When Pd₂Sr₂Ba (Cmc2₁) is calculated with r2SCAN+D3(BJ)-ATM, the formation energy is -0.49 eV/atom.
When BiSrBS₄ (C2/m) is calculated with DFT (PBEsol), the formation energy is -0.93 eV/atom.